Simulation summary

## RhCo2Ir9 (P4/mmm), on the lattice of RhCo2Ni9
DFT (PBEsol) results
mean NN distance: 2.455 Å
mean distance d$_{avg}$ of the 12 nearest atoms from the Ir site: 2.474 Å

## Al$_2$Au$_2$Li$_2$Sr (R$\bar{3}$m), keeping the SrMg$_2$Au$_2$Al$_2$ lattice
r2SCAN meta-GGA results
mean NN distance: 2.784 Å
mean distance d$_{avg}$ of the 10 nearest atoms from the Li site: 2.981 Å

## ScGe$_2$ (Cmcm), applied [100]–[001] shear of +2.25%
r2SCAN meta-GGA results
mean NN distance: 2.659 Å
minimum first-shell distance around Sc: 2.768 Å
maximum distance from Sc to its first-shell neighbors: 3.073 Å

## 87R-SiC (R3m), under uniaxial strain of +1.5% in the [1$\bar{1}$00] direction, other dimensions fixed
HSE06 hybrid DFT results
mean NN distance: 1.889 Å
minimum first-shell distance around Si: 1.888 Å
maximum distance from Si to its first-shell neighbors: 1.901 Å

## Ba$_2$GeS$_3$ (C2/c), keeping the Sr$_2$GeS$_3$ lattice
r2SCAN meta-GGA results
mean NN distance: 2.702 Å
mean distance d$_{avg}$ of the 6 nearest atoms from the Ba site: 3.033 Å

## Ag$_4$Au$_4$Ge (I4/mmm), keeping the Au$_4$Ag$_4$Sn lattice
r2SCAN meta-GGA results
mean NN distance: 2.917 Å
mean distance d$_{avg}$ of the 12 nearest atoms from the Ge site: 2.949 Å

## Cs$_3$SbF$_6$ (R3), keeping the Rb$_3$SbF$_6$ lattice
HSE06 hybrid DFT results
mean NN distance: 2.353 Å
mean distance d$_{avg}$ of the 6 nearest atoms from the Cs site: 2.911 Å

## simple cubic Si, +2.25% (001) biaxial strain, out-of-plane dimension fixed
DFT (PBEsol) results
mean NN distance: 2.517 Å
minimum first-shell distance around Si: 2.517 Å
maximum distance from Si to its first-shell neighbors: 2.574 Å

## NbO2, sheet
DFT (PBEsol) results
mean NN distance: 2.061 Å
out-of-plane distance between the outermost atoms: 2.187 Å
lattice parameter along the a axis: 3.027 Å
mean distance d$_{avg}$ of the 6 nearest atoms from the Nb site: 2.061 Å

## Sn$_2$STe (P4/mmm), keeping the Pb$_2$STe lattice
DFT (PBEsol) results
mean NN distance: 3.096 Å
mean distance d$_{avg}$ of the 6 nearest atoms from the Sn site: 3.101 Å

## MgCr$_4$ (I4/m), keeping the Cr$_4$Al lattice
r2SCAN meta-GGA results
mean NN distance: 2.446 Å
mean distance d$_{avg}$ of the 14 nearest atoms from the Mg site: 2.678 Å

## MnFeAu4Ga2 (P4/mmm), on the lattice of MnFePt4Ga2
DFT (PBEsol) results
mean NN distance: 2.676 Å
mean distance d$_{avg}$ of the 12 nearest atoms from the Au site: 2.714 Å